Calculated properties

[HSE06@PBE] Pb2ZrSnO6 in #99: calculated bandgap = 3.4 eV